Relaxed structures from a DFT study of an adlayer of OH on Al/Ru-terminated RuAl(110)

They can include metastable forms and reference structures, such as a clean host or a free molecule. Learned potentials proposed many of the starting structures, and made any amorphous part.

A slab (Al32HORu32), relaxed in rev-vdW-DF2 with the first 32 atoms held:
66
Lattice="10.3674 0 0 -3.4558 9.7744 0 0 0 22.5" pbc="T T F"
Ru 0.864 1.222 6
Al 3.456 1.222 6
Ru 6.048 1.222 6
Al 8.639 1.222 6
Al 0 3.665 6
Ru 2.592 3.665 6
Al 5.184 3.665 6
Ru 7.776 3.665 6
Ru -0.864 6.109 6
Al 1.728 6.109 6
Ru 4.32 6.109 6
Al 6.912 6.109 6
Al -1.728 8.553 6
Ru 0.864 8.553 6
Al 3.456 8.553 6
Ru 6.048 8.553 6
Al 0 0 8.116
Ru 2.592 0 8.116
Al 5.184 0 8.116
Ru 7.776 0 8.116
Ru -0.864 2.444 8.116
Al 1.728 2.444 8.116
Ru 4.32 2.444 8.116
Al 6.912 2.444 8.116
Al -1.728 4.887 8.116
Ru 0.864 4.887 8.116
Al 3.456 4.887 8.116
Ru 6.048 4.887 8.116
Ru -2.592 7.331 8.116
Al 0 7.331 8.116
Ru 2.592 7.331 8.116
Al 5.184 7.331 8.116
Al 3.464 1.245 10.191
Ru 6.053 1.217 10.203
Al 8.638 1.231 10.197
Al -0.009 3.664 10.197
Ru 2.586 3.676 10.215
Al 5.181 3.665 10.216
Ru 7.769 3.67 10.215
Ru -0.858 6.105 10.203
Al 1.735 6.124 10.215
Ru 4.324 6.106 10.22
Al 6.911 6.112 10.216
Al -1.747 8.537 10.191
Al 3.444 8.541 10.215
Ru 0.849 8.563 10.225
Ru 6.036 8.555 10.215
Ru 0.869 1.218 10.262
Ru -0.762 9.702 12.234
Al 5.246 0 12.344
Ru 7.812 0.001 12.283
Ru 4.309 2.434 12.303
Al 6.894 2.446 12.323
Ru 9.446 2.484 12.271
Ru 0.875 4.853 12.283
Ru 6.042 4.891 12.315
Al 8.632 4.903 12.323
Ru -2.586 7.344 12.303
Al 0.02 7.272 12.344
Ru 2.603 7.323 12.325
Al 1.751 2.424 12.386
Al 3.455 4.878 12.358
Al 5.192 7.335 12.358
Al -3.429 9.759 12.386
O 0.71 1.331 13.648
H 0.623 1.392 14.62

A slab (Al32HORu32), relaxed in rev-vdW-DF2 with the first 32 atoms held:
66
Lattice="10.3674 0 0 -3.4558 9.7744 0 0 0 22.5" pbc="T T F"
Ru 0.864 1.222 6
Al 3.456 1.222 6
Ru 6.048 1.222 6
Al 8.639 1.222 6
Al 0 3.665 6
Ru 2.592 3.665 6
Al 5.184 3.665 6
Ru 7.776 3.665 6
Ru -0.864 6.109 6
Al 1.728 6.109 6
Ru 4.32 6.109 6
Al 6.912 6.109 6
Al -1.728 8.553 6
Ru 0.864 8.553 6
Al 3.456 8.553 6
Ru 6.048 8.553 6
Al 0 0 8.116
Ru 2.592 0 8.116
Al 5.184 0 8.116
Ru 7.776 0 8.116
Ru -0.864 2.444 8.116
Al 1.728 2.444 8.116
Ru 4.32 2.444 8.116
Al 6.912 2.444 8.116
Al -1.728 4.887 8.116
Ru 0.864 4.887 8.116
Al 3.456 4.887 8.116
Ru 6.048 4.887 8.116
Ru -2.592 7.331 8.116
Al 0 7.331 8.116
Ru 2.592 7.331 8.116
Al 5.184 7.331 8.116
Ru 0.862 1.225 10.213
Al 3.452 1.222 10.196
Ru 6.058 1.221 10.203
Al 8.643 1.219 10.213
Al 0.008 3.68 10.209
Ru 2.597 3.679 10.242
Al 5.195 3.657 10.215
Ru 7.78 3.656 10.203
Ru -0.867 6.113 10.205
Al 1.719 6.116 10.223
Ru 4.309 6.1 10.242
Al 6.909 6.113 10.196
Al 3.445 8.54 10.209
Al -1.736 8.559 10.208
Ru 0.859 8.554 10.205
Ru 6.044 8.553 10.213
Ru 2.576 0.031 12.299
Ru 4.354 2.35 12.297
Al 6.932 2.429 12.348
Ru -0.858 2.466 12.291
Al 1.732 2.461 12.332
Al -1.681 4.909 12.33
Ru 0.83 4.944 12.341
Ru 6.147 4.887 12.298
Ru 2.527 7.344 12.341
Al 5.169 7.322 12.331
Ru 7.741 7.336 12.299
Al -0.076 7.384 12.298
Al 1.723 9.723 12.33
Ru 4.301 9.762 12.291
Al 10.345 0.016 12.357
Al 3.655 4.746 12.358
O 2.567 5.516 13.633
H 2.597 5.494 14.605

A slab (Al32H4O4Ru32), relaxed in rev-vdW-DF2 with the first 32 atoms held:
72
Lattice="10.3674 0 0 -3.4558 9.7744 0 0 0 22.5" pbc="T T F"
Ru 0.864 1.222 6
Al 3.456 1.222 6
Ru 6.048 1.222 6
Al 8.639 1.222 6
Al 0 3.665 6
Ru 2.592 3.665 6
Al 5.184 3.665 6
Ru 7.776 3.665 6
Ru -0.864 6.109 6
Al 1.728 6.109 6
Ru 4.32 6.109 6
Al 6.912 6.109 6
Al -1.728 8.553 6
Ru 0.864 8.553 6
Al 3.456 8.553 6
Ru 6.048 8.553 6
Al 0 0 8.116
Ru 2.592 0 8.116
Al 5.184 0 8.116
Ru 7.776 0 8.116
Ru -0.864 2.444 8.116
Al 1.728 2.444 8.116
Ru 4.32 2.444 8.116
Al 6.912 2.444 8.116
Al -1.728 4.887 8.116
Ru 0.864 4.887 8.116
Al 3.456 4.887 8.116
Ru 6.048 4.887 8.116
Ru -2.592 7.331 8.116
Al 0 7.331 8.116
Ru 2.592 7.331 8.116
Al 5.184 7.331 8.116
Al 3.474 1.209 10.185
Ru 6.056 1.216 10.211
Al 8.653 1.212 10.178
Al 0.014 3.656 10.178
Al 5.202 3.652 10.185
Ru 7.784 3.659 10.211
Ru -0.855 6.103 10.211
Al 1.741 6.099 10.178
Al 6.93 6.096 10.185
Al -1.709 8.54 10.185
Ru 0.873 8.546 10.211
Al 3.47 8.543 10.178
Ru 0.874 1.215 10.289
Ru 2.602 3.658 10.289
Ru 4.33 6.102 10.289
Ru 6.058 8.545 10.289
Ru 7.682 0.066 12.245
Ru 4.343 2.427 12.249
Ru 9.41 2.51 12.245
Ru 6.071 4.871 12.249
Ru 0.77 4.953 12.245
Ru -2.569 7.314 12.249
Ru 2.498 7.397 12.245
Ru -0.841 9.758 12.249
Al 5.135 0.035 12.315
Al 6.863 2.478 12.315
Al 8.59 4.922 12.315
Al -0.049 7.366 12.315
Al 10.301 0.047 12.457
Al 1.661 2.491 12.457
Al 3.389 4.934 12.457
Al 5.117 7.378 12.457
O 1.095 1.058 13.7
O 2.823 3.502 13.7
O 4.551 5.946 13.7
O 6.278 8.39 13.7
H 1.285 0.924 14.65
H 3.014 3.367 14.65
H 4.742 5.812 14.65
H 6.469 8.255 14.65

A slab (Al32H4O4Ru32), relaxed in rev-vdW-DF2 with the first 32 atoms held:
72
Lattice="10.3674 0 0 -3.4558 9.7744 0 0 0 22.5" pbc="T T F"
Ru 0.864 1.222 6
Al 3.456 1.222 6
Ru 6.048 1.222 6
Al 8.639 1.222 6
Al 0 3.665 6
Ru 2.592 3.665 6
Al 5.184 3.665 6
Ru 7.776 3.665 6
Ru -0.864 6.109 6
Al 1.728 6.109 6
Ru 4.32 6.109 6
Al 6.912 6.109 6
Al -1.728 8.553 6
Ru 0.864 8.553 6
Al 3.456 8.553 6
Ru 6.048 8.553 6
Al 0 0 8.116
Ru 2.592 0 8.116
Al 5.184 0 8.116
Ru 7.776 0 8.116
Ru -0.864 2.444 8.116
Al 1.728 2.444 8.116
Ru 4.32 2.444 8.116
Al 6.912 2.444 8.116
Al -1.728 4.887 8.116
Ru 0.864 4.887 8.116
Al 3.456 4.887 8.116
Ru 6.048 4.887 8.116
Ru -2.592 7.331 8.116
Al 0 7.331 8.116
Ru 2.592 7.331 8.116
Al 5.184 7.331 8.116
Ru 6.049 1.221 10.21
Al 8.625 1.247 10.186
Al 3.457 1.279 10.187
Al -0.073 3.645 10.16
Al 5.13 3.645 10.188
Ru 7.731 3.69 10.244
Al 1.723 6.185 10.16
Al 6.899 6.153 10.164
Al -1.774 8.55 10.164
Ru 0.826 8.586 10.245
Al 3.427 8.558 10.186
Ru 0.873 1.227 10.274
Ru 2.534 3.707 10.257
Ru -0.856 6.104 10.27
Ru 4.317 6.099 10.274
Ru 6.02 8.572 10.295
Ru 1.075 4.738 12.154
Ru 6.202 4.809 12.207
Ru -2.536 7.291 12.245
Ru -0.738 9.655 12.206
Al 5.239 0.027 12.345
Ru 7.76 0.011 12.25
Al 6.905 2.383 12.345
Ru 4.306 2.453 12.317
Ru 9.454 2.458 12.266
Ru 2.561 7.372 12.266
Al -1.591 4.833 12.409
Al 0.096 7.219 12.409
Al 5.238 7.269 12.41
Al -3.38 9.744 12.41
Al 1.774 2.306 12.473
Al 3.601 4.889 12.474
O 5.91 8.65 13.642
O 0.61 1.317 13.72
O -1.025 6.223 13.67
O 4.144 6.316 13.72
H -1.204 6.349 14.62
H 5.79 8.735 14.608
H 0.467 1.44 14.678
H 3.98 6.411 14.678

A slab (Al32H4O4Ru32), relaxed in rev-vdW-DF2 with the first 32 atoms held:
72
Lattice="10.3674 0 0 -3.4558 9.7744 0 0 0 22.5" pbc="T T F"
Ru 0.864 1.222 6
Al 3.456 1.222 6
Ru 6.048 1.222 6
Al 8.639 1.222 6
Al 0 3.665 6
Ru 2.592 3.665 6
Al 5.184 3.665 6
Ru 7.776 3.665 6
Ru -0.864 6.109 6
Al 1.728 6.109 6
Ru 4.32 6.109 6
Al 6.912 6.109 6
Al -1.728 8.553 6
Ru 0.864 8.553 6
Al 3.456 8.553 6
Ru 6.048 8.553 6
Al 0 0 8.116
Ru 2.592 0 8.116
Al 5.184 0 8.116
Ru 7.776 0 8.116
Ru -0.864 2.444 8.116
Al 1.728 2.444 8.116
Ru 4.32 2.444 8.116
Al 6.912 2.444 8.116
Al -1.728 4.887 8.116
Ru 0.864 4.887 8.116
Al 3.456 4.887 8.116
Ru 6.048 4.887 8.116
Ru -2.592 7.331 8.116
Al 0 7.331 8.116
Ru 2.592 7.331 8.116
Al 5.184 7.331 8.116
Ru 0.853 1.219 10.224
Al 3.446 1.208 10.183
Al 8.632 1.228 10.173
Al 0 3.665 10.168
Al 5.183 3.666 10.179
Ru -0.853 6.111 10.224
Al 1.735 6.104 10.172
Al 6.922 6.124 10.183
Ru 0.864 8.542 10.224
Al -1.728 8.552 10.207
Al 3.455 8.553 10.168
Ru 6.046 8.564 10.224
Ru 6.043 1.22 10.279
Ru 2.591 3.66 10.279
Ru 7.776 3.671 10.279
Ru 4.325 6.111 10.279
Ru -0.766 2.384 12.234
Ru 4.314 2.435 12.223
Ru 0.767 4.946 12.233
Ru 6.053 4.896 12.223
Ru 2.504 7.402 12.233
Ru 4.409 9.703 12.232
Ru 2.606 0.02 12.292
Ru 7.761 7.311 12.293
Al 5.186 0.007 12.389
Al 1.736 2.448 12.389
Al 6.968 2.404 12.41
Al 3.401 4.925 12.41
Al 8.632 4.883 12.389
Al 5.182 7.322 12.389
Al -0.055 7.37 12.388
Al -3.4 9.735 12.39
O 5.93 1.333 13.664
O 2.739 3.589 13.665
O 7.625 3.743 13.665
O 4.436 5.998 13.665
H 5.814 1.369 14.633
H 2.815 3.488 14.634
H 7.545 3.846 14.633
H 4.553 5.963 14.634

A slab (Al32H4O4Ru32), relaxed in rev-vdW-DF2 with the first 32 atoms held:
72
Lattice="10.3674 0 0 -3.4558 9.7744 0 0 0 22.5" pbc="T T F"
Ru 0.864 1.222 6
Al 3.456 1.222 6
Ru 6.048 1.222 6
Al 8.639 1.222 6
Al 0 3.665 6
Ru 2.592 3.665 6
Al 5.184 3.665 6
Ru 7.776 3.665 6
Ru -0.864 6.109 6
Al 1.728 6.109 6
Ru 4.32 6.109 6
Al 6.912 6.109 6
Al -1.728 8.553 6
Ru 0.864 8.553 6
Al 3.456 8.553 6
Ru 6.048 8.553 6
Al 0 0 8.116
Ru 2.592 0 8.116
Al 5.184 0 8.116
Ru 7.776 0 8.116
Ru -0.864 2.444 8.116
Al 1.728 2.444 8.116
Ru 4.32 2.444 8.116
Al 6.912 2.444 8.116
Al -1.728 4.887 8.116
Ru 0.864 4.887 8.116
Al 3.456 4.887 8.116
Ru 6.048 4.887 8.116
Ru -2.592 7.331 8.116
Al 0 7.331 8.116
Ru 2.592 7.331 8.116
Al 5.184 7.331 8.116
Ru 6.051 1.215 10.211
Al 8.632 1.243 10.18
Al 3.461 1.269 10.188
Al -0.056 3.648 10.163
Al 5.16 3.646 10.191
Ru 7.751 3.676 10.227
Al 6.907 6.124 10.177
Al 1.73 6.16 10.164
Al -1.762 8.549 10.168
Ru 0.839 8.578 10.233
Al 3.441 8.55 10.186
Ru 0.874 1.226 10.274
Ru 2.551 3.696 10.254
Ru -0.858 6.108 10.269
Ru 4.326 6.094 10.27
Ru 6.027 8.566 10.296
Ru 7.754 0.032 12.249
Ru 1.033 4.758 12.177
Ru 6.137 4.834 12.234
Ru -2.559 7.302 12.239
Ru -0.737 9.664 12.211
Al 6.901 2.432 12.317
Ru 4.302 2.468 12.305
Ru 9.452 2.455 12.263
Ru 2.522 7.389 12.26
Al 5.228 0.049 12.358
Al -1.656 4.83 12.374
Al 0.051 7.227 12.419
Al 5.173 7.311 12.409
Al -3.378 9.75 12.414
Al 1.771 2.328 12.465
Al 3.53 4.91 12.46
O 5.954 8.621 13.647
O 0.624 1.321 13.719
O 4.522 6.037 13.73
O -1.047 6.192 13.661
H -1.21 6.293 14.617
H 5.845 8.692 14.616
H 0.471 1.452 14.674
H 4.673 5.907 14.685

A slab (Al32H6O6Ru32), relaxed in rev-vdW-DF2 with the first 32 atoms held:
76
Lattice="10.3674 0 0 -3.4558 9.7744 0 0 0 22.5" pbc="T T F"
Ru 0.864 1.222 6
Al 3.456 1.222 6
Ru 6.048 1.222 6
Al 8.639 1.222 6
Al 0 3.665 6
Ru 2.592 3.665 6
Al 5.184 3.665 6
Ru 7.776 3.665 6
Ru -0.864 6.109 6
Al 1.728 6.109 6
Ru 4.32 6.109 6
Al 6.912 6.109 6
Al -1.728 8.553 6
Ru 0.864 8.553 6
Al 3.456 8.553 6
Ru 6.048 8.553 6
Al 0 0 8.116
Ru 2.592 0 8.116
Al 5.184 0 8.116
Ru 7.776 0 8.116
Ru -0.864 2.444 8.116
Al 1.728 2.444 8.116
Ru 4.32 2.444 8.116
Al 6.912 2.444 8.116
Al -1.728 4.887 8.116
Ru 0.864 4.887 8.116
Al 3.456 4.887 8.116
Ru 6.048 4.887 8.116
Ru -2.592 7.331 8.116
Al 0 7.331 8.116
Ru 2.592 7.331 8.116
Al 5.184 7.331 8.116
Al 3.45 1.226 10.169
Ru 6.042 1.212 10.219
Al 8.637 1.22 10.164
Al -0.007 3.67 10.17
Al 5.183 3.66 10.164
Al 1.729 6.113 10.164
Al 6.92 6.104 10.169
Al 3.462 8.548 10.169
Al -1.724 8.554 10.164
Ru 0.87 8.561 10.219
Ru 0.86 1.223 10.297
Ru 2.589 3.669 10.297
Ru 7.772 3.66 10.273
Ru -0.86 6.114 10.273
Ru 4.324 6.106 10.297
Ru 6.052 8.55 10.297
Ru 7.693 0.059 12.234
Ru 4.402 2.387 12.235
Ru 9.506 2.426 12.214
Ru 0.881 4.891 12.214
Ru 6.029 4.885 12.213
Ru -2.596 7.349 12.214
Ru 2.509 7.389 12.235
Ru -0.783 9.716 12.235
Al -0.001 0.001 12.43
Al 5.183 0.001 12.381
Al 1.782 2.405 12.438
Al 6.915 2.451 12.368
Al -1.729 4.888 12.369
Al 3.454 4.888 12.43
Al -0.005 7.325 12.369
Al 5.127 7.371 12.44
O 7.796 3.678 13.646
O -0.871 6.087 13.646
O 0.719 1.323 13.7
O 2.448 3.769 13.7
O 4.467 6.003 13.7
O 6.197 8.449 13.7
H 0.52 1.45 14.649
H 7.778 3.641 14.622
H 2.262 3.914 14.649
H 4.658 5.853 14.647
H -0.844 6.117 14.623
H 6.402 8.319 14.647

A slab (Al32H6O6Ru32), relaxed in rev-vdW-DF2 with the first 32 atoms held:
76
Lattice="10.3674 0 0 -3.4558 9.7744 0 0 0 22.5" pbc="T T F"
Ru 0.864 1.222 6
Al 3.456 1.222 6
Ru 6.048 1.222 6
Al 8.639 1.222 6
Al 0 3.665 6
Ru 2.592 3.665 6
Al 5.184 3.665 6
Ru 7.776 3.665 6
Ru -0.864 6.109 6
Al 1.728 6.109 6
Ru 4.32 6.109 6
Al 6.912 6.109 6
Al -1.728 8.553 6
Ru 0.864 8.553 6
Al 3.456 8.553 6
Ru 6.048 8.553 6
Al 0 0 8.116
Ru 2.592 0 8.116
Al 5.184 0 8.116
Ru 7.776 0 8.116
Ru -0.864 2.444 8.116
Al 1.728 2.444 8.116
Ru 4.32 2.444 8.116
Al 6.912 2.444 8.116
Al -1.728 4.887 8.116
Ru 0.864 4.887 8.116
Al 3.456 4.887 8.116
Ru 6.048 4.887 8.116
Ru -2.592 7.331 8.116
Al 0 7.331 8.116
Ru 2.592 7.331 8.116
Al 5.184 7.331 8.116
Al 3.444 1.225 10.164
Al 8.628 1.225 10.164
Al 0 3.664 10.161
Al 5.184 3.665 10.161
Al 1.74 6.106 10.164
Al 6.924 6.106 10.164
Al -1.728 8.553 10.164
Ru 0.864 8.553 10.238
Al 3.456 8.553 10.163
Ru 6.047 8.553 10.238
Ru 0.852 1.217 10.278
Ru 6.036 1.217 10.278
Ru 2.592 3.666 10.303
Ru 7.775 3.666 10.303
Ru -0.852 6.113 10.278
Ru 4.332 6.113 10.278
Ru -0.857 2.443 12.211
Ru 4.327 2.443 12.211
Ru 0.854 4.89 12.211
Ru 6.038 4.89 12.211
Ru 2.485 7.41 12.227
Ru 7.669 7.41 12.227
Ru -0.76 9.697 12.227
Ru 4.424 9.697 12.227
Al 0.047 0.015 12.437
Al 5.23 0.015 12.437
Al 1.755 2.397 12.396
Al 6.939 2.397 12.396
Al 3.424 4.936 12.398
Al 8.608 4.936 12.398
Al -0.049 7.318 12.438
Al 5.134 7.318 12.438
O 2.598 3.661 13.646
O 7.784 3.659 13.646
O 0.732 1.372 13.7
O 5.916 1.372 13.7
O -0.729 5.957 13.699
O 4.454 5.957 13.7
H 0.527 1.483 14.648
H 5.711 1.483 14.648
H 2.606 3.654 14.623
H 7.793 3.652 14.623
H -0.52 5.844 14.646
H 4.663 5.845 14.646

A slab (Al32H6O6Ru32), relaxed in rev-vdW-DF2 with the first 32 atoms held:
76
Lattice="10.3674 0 0 -3.4558 9.7744 0 0 0 22.5" pbc="T T F"
Ru 0.864 1.222 6
Al 3.456 1.222 6
Ru 6.048 1.222 6
Al 8.639 1.222 6
Al 0 3.665 6
Ru 2.592 3.665 6
Al 5.184 3.665 6
Ru 7.776 3.665 6
Ru -0.864 6.109 6
Al 1.728 6.109 6
Ru 4.32 6.109 6
Al 6.912 6.109 6
Al -1.728 8.553 6
Ru 0.864 8.553 6
Al 3.456 8.553 6
Ru 6.048 8.553 6
Al 0 0 8.116
Ru 2.592 0 8.116
Al 5.184 0 8.116
Ru 7.776 0 8.116
Ru -0.864 2.444 8.116
Al 1.728 2.444 8.116
Ru 4.32 2.444 8.116
Al 6.912 2.444 8.116
Al -1.728 4.887 8.116
Ru 0.864 4.887 8.116
Al 3.456 4.887 8.116
Ru 6.048 4.887 8.116
Ru -2.592 7.331 8.116
Al 0 7.331 8.116
Ru 2.592 7.331 8.116
Al 5.184 7.331 8.116
Ru 0.855 1.228 10.209
Al 3.446 1.21 10.182
Al 8.627 1.218 10.167
Al 0.001 3.678 10.168
Al 5.179 3.658 10.171
Al 1.726 6.097 10.168
Al 6.916 6.117 10.171
Ru 0.872 8.547 10.209
Al -1.72 8.565 10.182
Al 3.467 8.557 10.167
Ru 6.038 1.218 10.287
Ru 2.591 3.656 10.287
Ru 7.774 3.667 10.276
Ru -0.864 6.119 10.286
Ru 4.321 6.108 10.277
Ru 6.056 8.557 10.287
Ru 7.774 0.001 12.236
Ru -0.774 2.378 12.223
Ru 4.311 2.436 12.231
Ru 0.863 4.888 12.237
Ru 6.046 4.888 12.204
Ru -2.585 7.34 12.231
Ru 2.5 7.398 12.222
Ru 2.591 0.001 12.277
Al 0.038 0.007 12.386
Al 1.732 2.405 12.384
Al 6.949 2.45 12.395
Al 8.646 4.848 12.395
Al 3.446 4.929 12.396
Al 5.143 7.328 12.396
Al -0.007 7.371 12.385
Al 1.687 9.769 12.386
O 6.023 1.269 13.64
O 2.647 3.657 13.638
O -0.915 6.114 13.638
O 6.08 8.5 13.641
O 7.621 3.775 13.685
O 4.477 5.998 13.685
H 5.994 1.241 14.617
H 2.632 3.617 14.614
H 7.45 3.895 14.639
H 4.652 5.875 14.639
H -0.895 6.15 14.615
H 6.117 8.522 14.617

A slab (Al32H8O8Ru32), relaxed in rev-vdW-DF2 with the first 32 atoms held:
80
Lattice="10.3674 0 0 -3.4558 9.7744 0 0 0 22.5" pbc="T T F"
Ru 0.864 1.222 6
Al 3.456 1.222 6
Ru 6.048 1.222 6
Al 8.639 1.222 6
Al 0 3.665 6
Ru 2.592 3.665 6
Al 5.184 3.665 6
Ru 7.776 3.665 6
Ru -0.864 6.109 6
Al 1.728 6.109 6
Ru 4.32 6.109 6
Al 6.912 6.109 6
Al -1.728 8.553 6
Ru 0.864 8.553 6
Al 3.456 8.553 6
Ru 6.048 8.553 6
Al 0 0 8.116
Ru 2.592 0 8.116
Al 5.184 0 8.116
Ru 7.776 0 8.116
Ru -0.864 2.444 8.116
Al 1.728 2.444 8.116
Ru 4.32 2.444 8.116
Al 6.912 2.444 8.116
Al -1.728 4.887 8.116
Ru 0.864 4.887 8.116
Al 3.456 4.887 8.116
Ru 6.048 4.887 8.116
Ru -2.592 7.331 8.116
Al 0 7.331 8.116
Ru 2.592 7.331 8.116
Al 5.184 7.331 8.116
Al 3.426 1.243 10.133
Al 8.609 1.243 10.133
Al -0.03 3.687 10.133
Al 5.154 3.687 10.133
Al 1.698 6.13 10.133
Al 6.881 6.13 10.133
Al -1.758 8.574 10.133
Al 3.426 8.574 10.133
Ru 0.851 1.231 10.316
Ru 6.035 1.231 10.315
Ru 2.579 3.674 10.315
Ru 7.763 3.675 10.316
Ru -0.877 6.118 10.315
Ru 4.307 6.118 10.316
Ru 0.851 8.562 10.316
Ru 6.035 8.562 10.315
Ru -0.828 2.418 12.169
Ru 4.355 2.419 12.169
Ru 0.9 4.862 12.169
Ru 6.083 4.862 12.169
Ru -2.556 7.306 12.169
Ru 2.627 7.306 12.169
Ru -0.828 9.749 12.169
Ru 4.355 9.749 12.169
Al 1.794 2.397 12.483
Al 6.977 2.397 12.483
Al -1.662 4.841 12.483
Al 3.522 4.84 12.483
Al 0.066 7.284 12.483
Al 5.25 7.284 12.483
Al -3.39 9.727 12.483
Al 1.794 9.728 12.483
O 0.642 1.378 13.724
O 5.826 1.379 13.724
O 2.37 3.823 13.725
O 7.554 3.822 13.724
O -1.086 6.266 13.724
O 4.099 6.265 13.724
O 0.643 8.709 13.724
O 5.826 8.709 13.724
H 0.368 1.572 14.643
H 5.546 1.576 14.642
H 2.09 4.02 14.642
H 7.281 4.015 14.643
H -1.365 6.463 14.642
H 3.824 6.459 14.643
H 0.369 8.903 14.643
H 5.546 8.907 14.642

A slab (Al32H8O8Ru32), relaxed in rev-vdW-DF2 with the first 32 atoms held:
80
Lattice="10.3674 0 0 -3.4558 9.7744 0 0 0 22.5" pbc="T T F"
Ru 0.864 1.222 6
Al 3.456 1.222 6
Ru 6.048 1.222 6
Al 8.639 1.222 6
Al 0 3.665 6
Ru 2.592 3.665 6
Al 5.184 3.665 6
Ru 7.776 3.665 6
Ru -0.864 6.109 6
Al 1.728 6.109 6
Ru 4.32 6.109 6
Al 6.912 6.109 6
Al -1.728 8.553 6
Ru 0.864 8.553 6
Al 3.456 8.553 6
Ru 6.048 8.553 6
Al 0 0 8.116
Ru 2.592 0 8.116
Al 5.184 0 8.116
Ru 7.776 0 8.116
Ru -0.864 2.444 8.116
Al 1.728 2.444 8.116
Ru 4.32 2.444 8.116
Al 6.912 2.444 8.116
Al -1.728 4.887 8.116
Ru 0.864 4.887 8.116
Al 3.456 4.887 8.116
Ru 6.048 4.887 8.116
Ru -2.592 7.331 8.116
Al 0 7.331 8.116
Ru 2.592 7.331 8.116
Al 5.184 7.331 8.116
Al 8.611 1.247 10.138
Al 3.429 1.254 10.14
Al -0.036 3.668 10.138
Al 1.695 6.142 10.128
Al 6.857 6.119 10.148
Al -1.748 8.587 10.12
Al 3.433 8.576 10.14
Al 5.16 3.685 10.164
Ru 0.858 1.228 10.297
Ru 6.026 1.221 10.26
Ru 2.569 3.682 10.318
Ru 7.773 3.706 10.294
Ru 4.303 6.109 10.306
Ru 0.853 8.563 10.308
Ru 6.041 8.56 10.318
Ru -0.894 6.106 10.372
Ru -2.516 7.327 12.136
Ru 4.333 2.407 12.193
Ru 9.468 2.456 12.199
Ru 6.133 4.842 12.247
Ru 0.892 4.866 12.153
Ru 2.65 7.296 12.175
Ru 4.374 9.743 12.182
Ru -0.827 9.766 12.171
Al 6.944 2.365 12.313
Al 1.815 9.733 12.442
Al 1.751 2.403 12.475
Al 3.544 4.826 12.468
Al 0.117 7.314 12.49
Al 5.279 7.273 12.454
Al -3.384 9.766 12.472
Al -1.668 4.833 12.695
O 0.628 1.395 13.742
O 5.828 1.376 13.677
O 2.371 3.824 13.704
O 4.123 6.258 13.694
O -1.049 6.41 13.706
O 0.689 8.737 13.707
O 5.858 8.691 13.695
O 7.44 4.595 14.081
H 7.467 3.7 14.468
H 5.593 1.558 14.609
H 2.104 4.011 14.627
H 3.92 6.404 14.639
H -1.393 6.564 14.609
H 0.464 8.908 14.642
H 5.597 8.866 14.622
H 0.407 1.557 14.681

A slab (Al32H8O8Ru32), relaxed in rev-vdW-DF2 with the first 32 atoms held:
80
Lattice="10.3674 0 0 -3.4558 9.7744 0 0 0 22.5" pbc="T T F"
Ru 0.864 1.222 6
Al 3.456 1.222 6
Ru 6.048 1.222 6
Al 8.639 1.222 6
Al 0 3.665 6
Ru 2.592 3.665 6
Al 5.184 3.665 6
Ru 7.776 3.665 6
Ru -0.864 6.109 6
Al 1.728 6.109 6
Ru 4.32 6.109 6
Al 6.912 6.109 6
Al -1.728 8.553 6
Ru 0.864 8.553 6
Al 3.456 8.553 6
Ru 6.048 8.553 6
Al 0 0 8.116
Ru 2.592 0 8.116
Al 5.184 0 8.116
Ru 7.776 0 8.116
Ru -0.864 2.444 8.116
Al 1.728 2.444 8.116
Ru 4.32 2.444 8.116
Al 6.912 2.444 8.116
Al -1.728 4.887 8.116
Ru 0.864 4.887 8.116
Al 3.456 4.887 8.116
Ru 6.048 4.887 8.116
Ru -2.592 7.331 8.116
Al 0 7.331 8.116
Ru 2.592 7.331 8.116
Al 5.184 7.331 8.116
Al 3.464 1.189 10.124
Al 0.01 3.69 10.124
Al 5.201 3.666 10.123
Al 1.752 6.096 10.143
Al 6.926 6.106 10.138
Al -1.717 8.539 10.128
Al 8.603 1.186 10.179
Al 3.496 8.576 10.176
Ru 6.07 8.566 10.24
Ru 6.03 1.219 10.317
Ru 7.782 3.652 10.33
Ru -0.85 6.107 10.299
Ru 4.317 6.105 10.259
Ru 0.889 8.527 10.294
Ru 0.856 1.246 10.378
Ru 2.591 3.636 10.36
Ru -0.833 2.497 12.131
Ru 2.489 0.046 12.176
Ru 4.273 2.464 12.157
Ru 0.881 4.928 12.162
Ru 6.034 4.891 12.169
Ru 2.562 7.372 12.182
Ru 7.727 7.37 12.193
Al 5.158 7.344 12.297
Ru 4.327 9.761 12.313
Al 3.449 4.953 12.432
Al 6.85 9.727 12.438
Al 5.121 0.047 12.459
Al 6.893 2.467 12.469
Al 8.61 4.936 12.472
Al -0.051 7.369 12.466
Al 1.679 2.411 12.735
O 6.266 1.073 13.715
O 8.044 3.505 13.705
O 2.473 3.893 13.71
O -0.618 5.945 13.715
O 4.445 6.071 13.664
O 1.073 8.412 13.702
O 0.354 2.289 14.052
O 5.893 9.712 14.066
H 0.089 1.421 14.43
H 8.56 3.193 14.481
H 6.01 8.848 14.506
H 4.691 5.932 14.6
H 1.319 8.249 14.635
H 6.489 0.941 14.658
H 2.282 4.016 14.661
H -0.433 5.792 14.663
